With ωB97X-D3(BJ), we obtain for gaseous MnCp(CO)2(OH2)⁻ (doublet, in loosely held pieces, anion of: aquadicarbonyl(cyclopentadienyl)manganese) a shortest Mn-C distance of 1.755 Å.